aqueous oxidation of the Si-Si bond of SiH(OSiH3)(SiH3)-SiH3 (a cluster model of silicon's native oxide) by H2O2 with F⁻, nonconcerted oxidation, 3 additional explicit H₂O, 1 M preformed etchant complex by ωB97M-V/SMD//B3LYP-D4 (remark: this method missed its lab check; the change with temperature is unreliable) → ΔG‡ at 80 °C (maximum rise in G from the reactants or any prior minimum) 86.7 kJ/mol, decadic logarithm of the Eyring–Polanyi rate per bond in s⁻¹ at 80 °C with the pre-formed etchant complex at 1 mol dm⁻³ 0.0
Ge–Si bond cleavage in GeH2(SiH3)-SiH3 (a cluster model of SiGe) by HF in aqueous solution, no additional explicit waters, 1 M etchant, direct pathway without adduct formation by ωB97M-V/SMD//B3LYP-D4 (remark: this method missed its lab check; the change with temperature is unreliable; ωB97M-V's barriers for Ge and SiGe are far above those from measured etch rates) → ΔG‡ at 80 °C (maximum rise in G from the reactants or any prior minimum) 201.3 kJ/mol, log10 of the Eyring rate constant per bond (s⁻¹) at 80 °C and 1 M etchant -16.9
the aqueous cleavage of the Si-Br bond of Si(SiH3)3-Br (a cluster model of silicon after a halogen's etch) by OH⁻, 2 further explicit waters, etchant at 1 mol/L, direct path with no adduct by ωB97M-V/SMD//B3LYP-D4 (remark: this method missed its lab check; the change with temperature is unreliable; rough, as its top isn't a saddle) → ΔG‡ at 80 °C (maximum rise in G from the reactants or any prior minimum) 41.8 kJ/mol, log10 of the Eyring rate constant per bond (s⁻¹) at 80 °C and 1 M etchant 6.7
reaction of the OH⁻ anion with In(OH)2(H2O)–PH2 (model compound for InP) that cleaves the In–P linkage in water, no further explicit waters, etchant at 1 mol/L, hydrolysis by ωB97M-V/SMD//B3LYP-D4 (remark: this method missed its lab check; the change with temperature is unreliable; the metal has fewer neighbors than in many solids, so may react far more easily than its film; the metal may hold too few waters; with so few waters the barrier may be far off; ωB97M-V's barriers on metals are below measured ones) → ΔG‡ at 80 °C (maximum rise in G from the reactants or any prior minimum) 105.1 kJ/mol, log10 of the Eyring rate constant per bond (s⁻¹) at 80 °C and 1 M etchant -2.7
oxidation of the Ge–H bond in the SiGe cluster model Ge(SiH3)3–H by H2SO5 in aqueous solution, concerted oxidation pathway, 3 extra explicit waters, 1 mol L⁻¹ pre-associated etchant by ωB97M-V/SMD//B3LYP-D4 (remark: this method missed its lab check; the change with temperature is unreliable; B3LYP-D4 and ωB97M-V disagree, so the saddle may be misplaced; probably too high, as this functional overestimates saddles with a long O-O bond; ωB97M-V's barriers for Ge and SiGe are far above those from measured etch rates) → ΔG‡ at 80 °C (maximum rise in G from the reactants or any prior minimum) 134.8 kJ/mol, decadic logarithm of the Eyring–Polanyi rate per bond in s⁻¹ at 80 °C with the pre-formed etchant complex at 1 mol dm⁻³ -7.1, ΔG‡ at 130 °C (maximum rise in G from the reactants or any prior minimum) 143.1 kJ/mol, decadic logarithm of the Eyring–Polanyi rate per bond in s⁻¹ at 130 °C with the pre-formed etchant complex at 1 mol dm⁻³ -5.6
aqueous oxidation of the Si-Si bond of Si(OH)-Si at a corner of a ten-atom cage cut from silicon and capped with H, as on a (111) face (a cluster model of silicon) by H2SO5, nonconcerted oxidation, 3 additional explicit H₂O, 1 M preformed etchant complex by ωB97M-V/SMD//B3LYP-D4 (remark: this method missed its lab check; the change with temperature is unreliable) → ΔG‡ at 80 °C (maximum rise in G from the reactants or any prior minimum) 106.6 kJ/mol, decadic logarithm of the Eyring–Polanyi rate per bond in s⁻¹ at 80 °C with the pre-formed etchant complex at 1 mol dm⁻³ -2.9, ΔG‡ at 130 °C (maximum rise in G from the reactants or any prior minimum) 116.5 kJ/mol, decadic logarithm of the Eyring–Polanyi rate per bond in s⁻¹ at 130 °C with the pre-formed etchant complex at 1 mol dm⁻³ -2.2
the aqueous cleavage of the Ge-O bond of GeF3-OSiH3 (a cluster model of SiGe's oxide) by acid hydrolysis with H3O⁺, 3 further explicit waters, etchant at 1 mol/L, associative path by ωB97M-V/SMD//B3LYP-D4 (remark: this method missed its lab check; the change with temperature is unreliable) → ΔG‡ at 80 °C (maximum rise in G from the reactants or any prior minimum) 54.6 kJ/mol, log10 of the Eyring rate constant per bond (s⁻¹) at 80 °C and 1 M etchant 4.8, ΔG‡ at 160 °C (maximum rise in G from the reactants or any prior minimum) 72.5 kJ/mol, log10 of the Eyring rate constant per bond (s⁻¹) at 160 °C and 1 M etchant 4.2
the aqueous cleavage of the Si-Si bond of SiH(OSiH3)(SiH3)-SiH3 (a cluster model of silicon's native oxide) by water (helped by H3PO4), 3 further explicit waters, etchant at 1 mol/L, associative path by ωB97M-V/SMD//B3LYP-D4 (remark: this method missed its lab check; the change with temperature is unreliable) → ΔG‡ at 80 °C (maximum rise in G from the reactants or any prior minimum) 134.6 kJ/mol, log10 of the Eyring rate constant per bond (s⁻¹) at 80 °C and 1 M etchant -7.0, ΔG‡ at 160 °C (maximum rise in G from the reactants or any prior minimum) 152.1 kJ/mol, log10 of the Eyring rate constant per bond (s⁻¹) at 160 °C and 1 M etchant -5.4
the aqueous cleavage of the Si-Si bond of Si(OH)3-SiH2CH3 (a cluster model of carbon-doped silicon) by water, 3 further explicit waters, in pure water, associative path by ωB97M-V/SMD//B3LYP-D4 (remark: this method missed its lab check; the change with temperature is unreliable) → ΔG‡ at 80 °C (maximum rise in G from the reactants or any prior minimum) 132.5 kJ/mol, base-10 logarithm of the per-bond Eyring rate (s⁻¹) in neat water at 80 °C -6.7, ΔG‡ at 160 °C (maximum rise in G from the reactants or any prior minimum) 147.3 kJ/mol, base-10 logarithm of the per-bond Eyring rate (s⁻¹) in neat water at 160 °C -4.8
Ga–N bond cleavage in Ga(OH)F(H2O)-NHGa(OH)2(H2O) (a cluster model of GaN) by HF in aqueous solution, plus 3 explicit H2O, etchant conc. 1 M, route beginning with attachment of the incoming group to the metal by ωB97M-V/SMD//B3LYP-D4 (remark: this method missed its lab check; the change with temperature is unreliable; the metal has fewer neighbors than in many solids, so may react far more easily than its film; the metal may hold too few waters; ωB97M-V's barriers on metals are below measured ones; forms with a further bridge, which can be much lower, were left out) → ΔG‡ at 80 °C (maximum rise in G from the reactants or any prior minimum) 62.7 kJ/mol, log10 of the Eyring rate constant per bond (s⁻¹) at 80 °C and 1 M etchant 3.6
F⁻-induced Ta–O bond scission in the Ta2O5 model cluster TaO(OH)2-OTaO(OH)2 in water, plus 2 explicit H2O, etchant conc. 1 M, route beginning with attachment of the incoming group to the metal by ωB97M-V/SMD//B3LYP-D4 (remark: this method missed its lab check; the change with temperature is unreliable; rough, as its top isn't a saddle; the metal has fewer neighbors than in many solids, so may react far more easily than its film; the metal may hold too few waters; ωB97M-V's barriers on metals are below measured ones; forms with a further bridge, which can be much lower, were left out) → ΔG‡ at 80 °C (maximum rise in G from the reactants or any prior minimum) 43.2 kJ/mol, log10 of the Eyring rate constant per bond (s⁻¹) at 80 °C and 1 M etchant 6.5
Zn–Te bond cleavage in Zn(OH)(H2O)2-TeH (a cluster model of ZnTe) by HF in aqueous solution, plus 3 explicit H2O, etchant conc. 1 M, route beginning with attachment of the incoming group to the metal by ωB97M-V/SMD//B3LYP-D4 (remark: this method missed its lab check; the change with temperature is unreliable; a structure keeps a stray imaginary mode; the metal has fewer neighbors than in many solids, so may react far more easily than its film; the metal may hold too few waters; ωB97M-V's barriers on metals are below measured ones) → ΔG‡ at 80 °C (maximum rise in G from the reactants or any prior minimum) 43.7 kJ/mol, log10 of the Eyring rate constant per bond (s⁻¹) at 80 °C and 1 M etchant 6.4
acid hydrolysis of the Si–O bond in SiF3-OSn(OH)3 (tin silicate cluster model) with H3O⁺ in aqueous solution, associative pathway, 3 additional explicit waters, etchant concentration 1 mol/L by ωB97M-V/SMD//B3LYP-D4 (remark: this method missed its lab check; the change with temperature is unreliable; a structure keeps a stray imaginary mode; the metal has fewer neighbors than in many solids, so may react far more easily than its film; the metal may hold too few waters; forms with a further bridge, which can be much lower, were left out) → ΔG‡ at 80 °C (maximum rise in G from the reactants or any prior minimum) 43.7 kJ/mol, log10 of the Eyring rate constant per bond (s⁻¹) at 80 °C and 1 M etchant 6.4, ΔG‡ at 160 °C (maximum rise in G from the reactants or any prior minimum) 47.0 kJ/mol, log10 of the Eyring rate constant per bond (s⁻¹) at 160 °C and 1 M etchant 7.3
Y-O bond breaking by acid hydrolysis (H3O⁺, aqueous) in the Y(OH)F(H2O)-OY(OH)2(H2O) cluster model of Y2O3, microsolvated by 3 additional H2O, c(etchant) = 1 mol/L, bond hydrolysis by ωB97M-V/SMD//B3LYP-D4 (remark: this method missed its lab check; the change with temperature is unreliable; the metal has fewer neighbors than in many solids, so may react far more easily than its film; the metal may hold too few waters; ωB97M-V's barriers on metals are below measured ones; forms with a further bridge, which can be much lower, were left out) → ΔG‡ at 80 °C (maximum rise in G from the reactants or any prior minimum) 52.6 kJ/mol, log10 of the Eyring rate constant per bond (s⁻¹) at 80 °C and 1 M etchant 5.1, ΔG‡ at 160 °C (maximum rise in G from the reactants or any prior minimum) 55.6 kJ/mol, log10 of the Eyring rate constant per bond (s⁻¹) at 160 °C and 1 M etchant 6.3
wet-etch step cleaving the Ge-H bond of Ge(GeH3)3-H (Ge cluster model) with OH⁻ and N(CH3)4⁺ in water, extra explicit H2O: 3, etchant: 1 mol/L, preassociated, pathway: direct, no adduct by ωB97M-V/SMD//B3LYP-D4 (remark: this method missed its lab check; the change with temperature is unreliable; ωB97M-V's barriers for Ge and SiGe are far above those from measured etch rates) → ΔG‡ at 80 °C (maximum rise in G from the reactants or any prior minimum) 124.5 kJ/mol, decadic logarithm of the Eyring–Polanyi rate per bond in s⁻¹ at 80 °C with the pre-formed etchant complex at 1 mol dm⁻³ -5.6
Ge-Ge bond cleavage in GeH2(GeH3)-GeH3 (a cluster model of germanium) by HF2⁻ in aqueous solution, no additional explicit waters, 1 M etchant, direct pathway without adduct formation by ωB97M-V/SMD//B3LYP-D4 (remark: this method missed its lab check; the change with temperature is unreliable; with so few waters the barrier may be far off; ωB97M-V's barriers for Ge and SiGe are far above those from measured etch rates) → ΔG‡ at 80 °C (maximum rise in G from the reactants or any prior minimum) 137.9 kJ/mol, log10 of the Eyring rate constant per bond (s⁻¹) at 80 °C and 1 M etchant -7.5